Computed values

DFT (r2SCAN) run on intermetallic LiPt3Sn2 (space group P6/mmm) finished: resistivity at 300 K = 9.2 μΩ cm
DFT (PBEsol) run on CaPdBN (space group P4/nmm) finished: resistivity at 300 K = 58.0 μΩ cm